r2SCAN+D3(BJ)-ATM+SOC run on Sc3Pd12Sb (P4/mmm), neutral Sb-on-Pd antisite (site 2 of 5), 32-atom cell finished: density of states within about 0.4 eV of the Fermi level = 0.465 states/eV per atom
vdW-DF2 run on monoclinic indium niobate, point defect Ni_In, substituted fraction x = 1/4 finished: net spin moment of the cell = 0.999 μB, largest spin moment on one atom = 0.846 μB
PBEsol run on CoPdNi3 (Cm) finished: volume = 11.4 Å³/atom
PBEsol run on In2Ga5P3Sb4 (P1), point defect Mg_Ga (site 3 of 5), substituted fraction x = 1/15 finished: substitution energy = 0.41 eV
r2SCAN run on BaZnHgAlGe (C2) finished: lattice constant a = 6.353 Å, lattice constant b = 11.63 Å, lattice constant c = 4.431 Å, density = 7.122 g/cm³, mean distance to the nearest neighbour = 2.837 Å, mean distance from Zn to its 4 nearest neighbours = 2.692 Å
HSE06 run on Pt-Ag compound PtAg3 (R-3m), (11-20) slab, 8.4 Å thin film finished: work function = 4.16 eV
PET-MAD-S 1.6 (machine-learned potential) run on In6AlGaAs2Sb6 (Cm) finished: energy of formation = -0.25 eV/atom
LDA run on barium scandium tungsten oxide Ba3Sc2WO9 (P-3m1), neutral point defect V_O (next to 2 Sc), 30-atom supercell, referenced to the pure elements (remark: doubtful: it includes the strain energy of another functional's geometry) finished: defect formation energy = 6.46 eV
BLYP run on CuTeSe (P213) (remark: doubtful: it includes the strain energy of another functional's geometry) finished: energy of formation = 0.13 eV/atom
PET-OMat-S+D3(BJ) (machine-learned potential) run on Cd2SnGeP3As (P1) finished: energy of formation = -0.06 eV/atom
HSE06 run on Hf3Sn2S5Se5 (P3m1), point defect In_Sn (site 2 of 2), substituted fraction x = 1/6 finished: calculated gap between filled and empty levels = 0.000 eV
OFR2 run on Sb6SSe3Te5 (Cm) finished: calculated smallest direct gap = 0.239 eV
r2SCAN+rVV10 run on ζ-Cu10Sn3 (P63/m) finished: energy of formation = 0.01 eV/atom
optPBE-vdW run on MoReS3Se (Cm), two-dimensional crystal, 2 monolayers (remark: doubtful) finished: work function = 4.37 eV
rVV10 run on LaHCl2 (R3m), neutral point defect Cu_i, simulation box of 28 atoms finished: largest shift of a host atom = 0.413 Å
r2SCAN+D4 run on BeZn4S3Te2 (R3m), point defect Ag_Zn (site 3 of 4), x_Ag = 6.25% (remark: doubtful: the moment doesn't fit the electron count, so bands are partly filled on this k-mesh) finished: calculated widest gap near the Fermi level = 0.675 eV, calculated gap between filled and empty levels = 0.000 eV